Computed values

MACE-MPA-0 (machine-learned potential) gives Ge_Ga (site 2 of 3) in InGa₃Sb₄ [Pm] (substituted fraction x = 1/12) a substitution energy E_sub of 0.81 eV.
PET-OMat-S (machine-learned potential) predicts that Si_Bi in Ni₂In₂Bi [P3m1] (substituted fraction x = 1/6) has a substitution energy E_sub of -0.59 eV.
DFT-PBEsol predicts that Ga_Sn in SnGeSi₂O₈ [P2/m] (substituted fraction x = 1/4) has a substitution energy E_sub of 0.19 eV.
DFT (LDA) predicts that P_S in a sheet of CoTeS (substituted fraction x = 1/12) (remark: doubtful: it includes the strain energy of another functional's geometry) has a substitution energy E_sub of 0.82 eV.
AM05 gives Bi_Te (site 1 of 3) in Pb₈Se₃Te₅ [P2/m] (substituted fraction x = 1/10) (remark: doubtful: it includes the strain energy of another functional's geometry) a substitution energy E_sub of 1.47 eV.
PET-OMAD-S (machine-learned potential) gives Sb substituting for Ru in Ru2Al3 [I4/mmm] (1 in 10) a substitution energy E_sub of 2.87 eV.
SevenNet-0+D3(BJ) (machine-learned potential) gives Ge_P (next to 4 Al) in GaAl₅N₃P₃ [P3m1] (substituted fraction x = 1/12) a substitution energy E_sub of 1.23 eV.
DFT-r2SCAN predicts that Au_Ag in Ag₄Al [C2/m] (substituted fraction x = 1/24) has a substitution energy E_sub of -0.37 eV.
DFT-PBEsol gives Zn_Al (site 6 of 6) in Al₆N₂P₃As [Cm] (substituted fraction x = 1/18) a substitution energy E_sub of 1.25 eV.
DFT-r2SCAN gives Ta_Ti in full-Heusler TiNi₂Sn (substituted fraction x = 1/8) a substitution energy E_sub of 0.90 eV.
PET-OMAD-S (machine-learned potential) gives As_Ge (site 8 of 12) in SnGe₆Si [P3m1] (substituted fraction x = 1/36) a substitution energy E_sub of 0.03 eV.
DFT-r2SCAN gives Ge_Ga (site 3 of 3) in Ga₅Al₂As₇ [Imm2] (substituted fraction x = 1/10) (remark: doubtful) a substitution energy E_sub of 1.67 eV.
optB88-vdW predicts that Ga_Zn (next to 10 Zn) in MgHfZn₁₁ [P1̄] (substituted fraction x = 1/22) (remark: doubtful: it includes the strain energy of another functional's geometry) has a substitution energy E_sub of 0.34 eV.
DFT-r2SCAN gives Ir_W in WAlO₄ [C2/m] (substituted fraction x = 1/6) a substitution energy E_sub of 4.52 eV.
PET-OMat-S (machine-learned potential) predicts that As_Se (site 1 of 2) in Mo₂VSe₂Te₄ [P3m1] (substituted fraction x = 1/8) (remark: doubtful: it includes the strain energy of another functional's geometry) has a substitution energy E_sub of 1.15 eV.
DFT-PBEsol gives Y_Sr in SrTaNO₂ [I4cm] (substituted fraction x = 1/8) a substitution energy E_sub of -0.21 eV.